Calculated properties

Mg2ZnO3 in P-3m1, No. 164, +2% axial strain along [0001] at fixed cross-section
functional: PET-OMAD-S (machine-learned potential)
min. optical phonon freq. at Γ (imag. as negative): 134.4 cm-1